DFT results

wurtzite-structure GaN with 12.5% of its cation sites occupied by B, σ = 0, single SQS configuration, Ga42B6N48 by DFT-PBEsol (remark: not checked against measurements) -> static dielectric constant perpendicular to c at fixed strain 10.36, static dielectric constant parallel to c at constant strain, ε∥^S 11.71
a-Si3N4 slab terminated by NH2 (4.3 nm⁻²) and NH (4.3 nm⁻²), reaction N-H* + Ru(EtCp)2 → N-Ru(EtCp)* + EtCpH (Ru(EtCp)2 = bis(ethylcyclopentadienyl)ruthenium) at a full inhibitor layer of 2,2,6,6-tetramethyl-3,5-heptanedione (enol) (bound by Hthd + NH2* → C11H19O2* + NH3; 1.7 per nm²), less one molecule per cell,, 1.16 nm² surface unit cell by optB88-vdW//r²SCAN+rVV10 (remark: not checked against measurements; its edge-sharing tetrahedra may be unusually reactive; one patch of a glass that a learned potential made; the reference layer relaxed to a lower form; the slab has a lower form) -> energy of the transition state with respect to the separated reactants 1.09 eV, ΔE‡ shift of the TS level by the inhibitor (inhibited − uninhibited, best site on each) -0.20 eV, ΔE_rxn (separated reactants → adsorbed products) 0.36 eV, reaction energy between isolated reactants and isolated products 2.21 eV
inward diffusion of N at the Mo(110) surface, 1.8 N atoms/nm², from its most stable site on the surface to that up to 2.15 Å deep by rev-vdW-DF2 + harmonic transition-state theory -> log10 k (k in s⁻¹) at 200 °C -8.2, log10 k (k in s⁻¹) at 300 °C -4.5, log10 k (k in s⁻¹) at 400 °C -1.9
cubic germanium [Fd-3m], Ga_Ge at a Lomer edge dislocation, Burgers vector 1/2⟨110⟩, line along ⟨110⟩, glide plane (001), core structure: 5/7 ring, one defect per 16.1 Å of line by HSE06 on r²SCAN geometries (remark: the same calculation in r2SCAN missed its lab check in Si; an electronic state is unsure; the crystal between the cell's cores is strongly sheared) -> dislocation binding energy of the defect with charge -1, positive if attractive 0.53 eV
cubic PtAg3 [Pm-3m] by r²SCAN + spin-orbit coupling + Boltzmann transport (remark: the same calculation in r2SCAN missed its lab check) -> λ_mfp at 295 K, from ρλ/ρe-ph 38.4 nm, current-weighted electron MFP at 295 K 41.4 nm
Si(100)-(2×1), with one H on each dimer atom, H2 adsorbed, 1.18 nm² cell, gas at 10 Pa by transition-state theory on r²SCAN+rVV10 (remark: not checked against measurements) -> log₁₀ of the equilibrium fractional surface coverage of the undissociated molecule at 250 °C, reactions excluded -7.7
polar orthorhombic (Pca21) Hf0.5Zr0.5O2 with Al on 3.12% of the cation sites, Y on 3.12% of the cation sites and compensating vacancies on 1.56% of the O sites, stress-free, one quasi-random Hf15Zr15AlYO63 cell, uniform polarization reversal with oxygen crossing the cation planes, through Pbcm by HSE06 on r²SCAN+rVV10 geometries (remark: not checked against measurements) -> polarization reversal barrier 164.3 meV per formula unit
zinc-blende Si0.5Ge0.5 [F-43m], Pt dopant on a Si site, chemically ordered alloy, total spin moment of 1 μ_B in the -1 charge state and 0 μ_B in the -2 charge state by HISS (remark: the same atoms are lower as another defect; the spin is unsure; such values missed their lab check) -> lattice relaxation energy in charge state -1, starting from the relaxed structure of charge state -2 0.18 eV, Huang–Rhys factor in charge state -1, starting from the geometry of charge state -2 15, effective phonon energy ħΩ in charge state -1, along the -1/-2 configuration coordinate 12 meV, lattice relaxation energy in charge state -2, starting from the relaxed structure of charge state -1 0.13 eV, Huang–Rhys factor in charge state -2, starting from the geometry of charge state -1 13, effective phonon energy ħΩ in charge state -2, along the -1/-2 configuration coordinate 10 meV